Computed values

Cs2LuScTe4 in R-3m; vdW-DF-cx; theoretical minimum direct band gap 1.384 eV